Calculated properties

At the DFT-r2SCAN level, lateral B diffusion within the coincidence-lattice interface of Cu(111) on Ti-terminated TiN(111) (4:3 coincidence cell, rotation angle 30°, TiN strained by -2.4% and -2.4%) (remark: this method missed its lab check; an idealized interface) shows a migration barrier of the interstitial B (along [-101]) of 0.82 eV and a migration barrier of the interstitial B (along [1-21]) of 0.82 eV. According to DFT-PBEsol, B diffusion along the Σ5 (001) twist grain boundary in bcc W (remark: the same calculation in r2SCAN missed its lab check) has a migration barrier of the interstitial B (along [310]) of 2.11 eV and a migration barrier of the interstitial B (along [-130]) of 2.10 eV.